Formula  Space group  System  Method  Remark  Result  lab value
(110) anatase TiO2 surface  -  6.7 Å film  DFT-PBEsol  -  surface energy σ 1.38 J m⁻²  TiO2 (anatase, I41/amd): mean surface energy = 0.7 J/m²
(110) ordered Ba0.5Sr0.5Si2 surface  C2221  6.7 Å film  r2SCAN+SOC  doubtful: it includes the strain energy of another functional's geometry  surface energy σ 0.91 J m⁻²  -
Y7ScIn4N12  I4/mmm  -  DFT-PBEsol  -  volume per atom 13.6 A^3/atom  -
KNa4Ba  P-6m2  -  DFT-PBEsol  -  volume per atom 44.9 A^3/atom  -